{"formula": "orthorhombic Cu2CsI3", "sg": "Cmcm", "xc": "r2SCAN+D4", "ΔE_f [eV/atom]": -0.7}